DFT results

Calculations on Cu self-diffusion along the coincidence interface of Cu(111) with C-terminated 3C-SiC(-1-1-1) (domain-matched at 13:9 surface unit cells, 13.9° twist, SiC carrying strains of -1.4% and -1.4%) with RPBE (remark: the same calculation in r2SCAN missed its lab check; an idealized interface) yield a Q along [-101] (formation + migration) of 0.97 eV and a Q along [1-21] (formation + migration) of 0.97 eV. Calculations on oxygen diffusion in the Rh lattice with rev-vdW-DF2 (remark: the same calculation in r2SCAN missed its lab check) yield a diffusion activation energy Q, including any defect formation of 1.42 eV. With GGA-PBEsol, we obtain for Cl diffusion along the Σ5 (310)[001] symmetric tilt grain boundary in bcc Mo (remark: the same calculation in r2SCAN missed its lab check) a Q along [001] (formation + migration) of 0.99 eV, a Q along [1-30] (formation + migration) of 0.99 eV, an activation energy in the easiest direction minus the bulk value of -2.18 eV and a Q_gb,min − Q_bulk + E_seg of -3.73 eV. With r²SCAN, we obtain for Au diffusion along the Σ5 (310)[001] symmetric tilt grain boundary in fcc Cu (remark: this method missed its lab check) a Q along [001] (formation + migration) of 1.45 eV, a Q along [1-30] (formation + migration) of 1.61 eV, an activation energy in the easiest direction minus the bulk value of -0.34 eV and a Q_gb,min − Q_bulk + E_seg of -1.02 eV. Calculations on Ir self-diffusion along the coincidence interface of Ir(111) with Al-terminated α-Al2O3(0001) (domain-matched at 3:1 surface unit cells, 30° twist, Al2O3 carrying strains of -1.1% and -1.1%) with GGA-PBEsol (remark: the same calculation in r2SCAN missed its lab check; an idealized interface; the cell's two interfaces act on each other across the thin layer) yield a Q along [-101] (formation + migration) of 3.73 eV, a Q along [1-21] (formation + migration) of 3.73 eV and an activation energy in the easiest direction minus the bulk value of -0.98 eV. With r²SCAN, we obtain for Al self-diffusion along the Σ11 (332)[1-10] symmetric tilt grain boundary in fcc Al (remark: this method missed its lab check) a Q along [1-10] (formation + migration) of 0.93 eV and a Q along [11-3] (formation + migration) of 1.24 eV. Calculations on Cu diffusion in bulk fcc Au with RPBE (remark: the same calculation in r2SCAN missed its lab check) yield a diffusion activation energy Q, including any defect formation of 0.79 eV. With GGA-PBEsol, we obtain for Cu self-diffusion along the coincidence interface of Cu(111) with N-terminated wurtzite AlN(000-1) (domain-matched at 13:9 surface unit cells, 13.9° twist, AlN carrying strains of -2.2% and -2.2%) (remark: the same calculation in r2SCAN missed its lab check; an idealized interface) a Q along [-101] (formation + migration) of 0.44 eV, a Q along [1-21] (formation + migration) of 0.44 eV and an activation energy in the easiest direction minus the bulk value of -1.63 eV.